With PBEsol, we obtain for randomly placed W atoms on Ni sites in NiSi (space group Pnma) (3.1 per 100 lattice sites, or 6% of the Ni sites) a typical distance from W to the nearest W of 4.18 Å, a typical distance from W to the nearest Ni of 2.68 Å, a typical distance from W to the nearest Si of 2.39 Å, a typical distance from Ni to the nearest Ni of 2.64 Å, a typical distance from Ni to the nearest Si of 2.27 Å and a typical distance from Si to the nearest Si of 2.63 Å.